Calculated properties

r²SCAN run on Pt5Ga2 (Ibam) finished: net magnetization = 0.00 Bohr magnetons per atom
r²SCAN run on GaO₃Si (P-31m) finished: shear modulus μ = 80 GPa, Young's modulus = 205 GPa
r²SCAN run on yttrium nickel arsenide (YNi₄As₂) (P4₂/mnm), (211) surface, spin-restricted finished: WF = 4.21 eV
HSE run on PtMo2O8 (C2/c) finished: net magnetization = 0.00 Bohr magnetons per atom